Compound	System	Functional	Remark	Shortest Si–O bond length [angstrom]	max. Si-O bond distance [angstrom]	Si–Cl bond length to the adsorbate [angstrom]
α-cristobalite-type SiO2(101) with 4.9 CH3/nm² attached to surface silicon atoms	surface Si atom (bonded to 3 O, and to Cl of the adsorbate; 2.3 Å below the adsorbate-free surface's top heavy atom) beside reacted Cl2 (split into CH3Cl (with CH3 from the slab, with no bond to the surface) and Cl (on Si)), surface concentration Γ = 0.61 nm⁻²	r2SCAN+rVV10	other products may be lower	1.60	1.61	2.05